First-principles data

r2SCANh gives TiZrPb2O6 in I4mm (remark: without LO-TO splitting) an ω_max(Γ) of 824 cm⁻¹.